MoW3 [Immm] by r²SCAN+SOC → theoretical band-gap energy 0.0 eV